1. Cu2GeSSe2(100) (space group Cmc2_1), film thickness 11.5 Å: hybrid DFT (HSE06) theoretical smallest direct gap 1.496 eV
2. SiGe (space group P1), neutral antisite Si on the Ge sublattice (site 4 of 7), cell size N_atoms = 28: SCAN theoretical widest gap near the Fermi level 0.724 eV, theoretical gap between filled and empty levels 0.724 eV [experimental value: Si0.5Ge0.5 (alloy, amorphous): optical gap = 1.45 eV (film, hydrogenated a-Si,Ge:H, about 50 at.% Ge, glow discharge, Tauc plot)]
3. wurtzite carborundum, Pd incorporated on the Si sublattice, substitution level 1/24: DFT (PBEsol) net spin moment of the cell 2 μB, largest spin moment on one atom 0.412 μB
4. Zn2Cd6SSe7 (space group P3m1): DD-r2SCANH theoretical widest gap near the Fermi level 2.021 eV, theoretical gap between filled and empty levels 2.021 eV
5. HfZr2MoN4 (space group P3m1), C substituting for N (next to 3 Hf and 3 Mo), 1 in 16: DFT (r2SCAN) lattice constant a 3.091 Å, lattice constant c 11.04 Å, mean distance from the doped site to its 6 nearest neighbours 2.244 Å, change in volume per atom 0.191 %
6. Ir-Co-Ni compound IrCo2Ni (space group P4/mmm): hybrid DFT (HSE06) density of states within about 0.4 eV of the Fermi level 0.373 states/eV per atom, spin polarisation near the Fermi level -57.28 %, shear modulus (Hill average) 64.72 GPa, Young's modulus (Hill average) 174.0 GPa, elastic constant C11 251.2 GPa, elastic constant C12 118.0 GPa
7. mercury zinc telluride (HgZn2Te3) (space group Cc): MACE-MPA-0 (machine-learned potential) (remark: without LO-TO splitting) top optical phonon 165 cm⁻¹
8. Co-Ni-Ag-Al compound Co3Ni2AgAl15 (space group Cm): SOGGA11 (remark: doubtful: it includes the strain energy of another functional's geometry) energy of mixing from CoNiAl5 and CoAgAl5 in the R3m structure 7.199 meV/atom
9. YNiZn4 (space group P-6m2), Cd substituting for Zn (6-fold site), 1 in 24: DFT (PBEsol) density of states within about 0.4 eV of the Fermi level 0.532 states/eV per atom
10. SrMg4 (space group I4/m), (100) surface, 10.8 Å film: HISS (remark: doubtful: the cells may differ in a second way, such as a distortion that only some of them made, so their differences needn't come from the stated change) work function 2.81 eV
11. yttrium aluminum germanide (Y3Al4Ge2) (space group P31m), neutral N at an interstitial site, cell size N_atoms = 27: DFT (PBEsol) density of states within about 0.4 eV of the Fermi level 0.371 states/eV per atom
12. Mg3Pd2In (space group P4/mmm), (110) surface, 4.4 Å film: vdW-DF3-opt1 density of states within about 0.2 eV of the Fermi level 0.598 states/eV per atom
13. calcium vanadium oxide (CaV4O10) (space group Pm), Cr incorporated on the vanadium sublattice (site 2 of 4), substitution level 1/8: hybrid DFT (HSE06) density of states within about 0.4 eV of the Fermi level 0.026 states/eV per atom, spin polarisation near the Fermi level 39.14 %, net spin moment of the cell 1 μB, largest spin moment on one atom 0.906 μB
14. palladium platinum nickel germanide (Pd3Pt2NiGe3) (space group Pm), Zn incorporated on the Pt sublattice (4-fold site), substitution level 1/8: hybrid DFT (HSE06) substitution energy 1.08 eV
15. InPd2RuMg3Ge2 (space group Amm2): rSCAN (remark: doubtful: it includes the strain energy of another functional's geometry) energy of mixing from Mg3RuPd2Ge3 and Mg3RuPd2In3 in the P-62m structure -4.715 meV/atom
16. PbZr2C MAX phase, neutral antisite Zr on the Pb sublattice, cell size N_atoms = 32: BEEF-vdW density of states within about 0.4 eV of the Fermi level 0.518 states/eV per atom
17. PVS4 (space group C2/m), atomically thin sheet, 2-layer: rVV10 density of states within about 0.2 eV of the Fermi level 0.431 states/eV per atom, spin polarisation near the Fermi level 11.07 %, largest spin moment on one atom 0.210 μB
18. zirconium titanium vanadium sulfide (Zr2TiVS8) (space group P-3m1), Se incorporated on the S sublattice (site 1 of 4), substitution level 1/24: rev-vdW-DF2 theoretical gap between filled and empty levels 0.000 eV
19. YZr11 (space group P6/mmm), neutral Zr vacancy (next to 11 Zr), 36-atom cell: DFT (PBEsol) density of states within about 0.4 eV of the Fermi level 1.275 states/eV per atom
20. barium lanthanum tantalum oxide (Ba2LaTaO6) (space group R-3), Zr incorporated on the Ba sublattice, substitution level 1/8: MACE-MPA-0 (machine-learned potential) substitution energy 1.99 eV
21. SrCaAuAg (space group F-43m): MS0 theoretical band gap 0.00 eV
22. Pt4TaSe7Te3 (space group P3m1), Br incorporated on the Se sublattice (site 5 of 7), substitution level 1/21: r2SCAN+D3(BJ) lattice constant a 3.775 Å, lattice constant c 27.88 Å, mean distance from the doped site to its 3 nearest neighbours 2.659 Å, change in volume per atom 0.344 %
23. ZnSnSeTe, atomically thin sheet: WC (remark: doubtful) electron affinity 4.60 eV
24. hafnium aluminum nitride (Hf6Al2N) (space group Fm-3m): DFT (r2SCAN) volume 18.5 Å³ per atom
25. Ta-Mo-Co compound Ta2MoCo9 (space group P-3m1), (0001)-oriented surface, film thickness 18.6 Å: r2SCAN+rVV10 surface energy 3.35 J/m²
26. strontium palladium phosphide (SrPdP) (space group P-6m2), (11-20)-oriented surface, film thickness 8.2 Å: r2SCAN+D3(BJ)-ATM+SOC surface energy 1.28 J/m²
27. cesium magnesium cadmium arsenide (CsMg2Cd2As3) (space group Pmmm): optB88-vdW theoretical widest gap near the Fermi level 0.596 eV, theoretical gap between filled and empty levels 0.596 eV
28. YFe2BSi (space group I4mm): DFT (r2SCAN) theoretical band gap 0.00 eV
29. Sr-Ca-Zn compound SrCa3Zn2 (space group P4/mmm): PET-OMAD-S (machine-learned potential) lowest optical phonon at the zone centre (negative if imaginary) 49.70 cm⁻¹
30. zinc carbodiimide(11-20) (space group R-3m), film thickness 9.7 Å: HSEsol theoretical smallest direct gap 3.507 eV
31. Mg-Sc-Ga compound MgScGa, film with its surfaces parallel to the (110) planes, around 9 Å in thickness: DFT (PBEsol) electron affinity 3.81 eV
32. IrCs2OCl5(001) (space group Cmcm), film thickness 17.3 Å: DFT (PBEsol) ionization potential 6.13 eV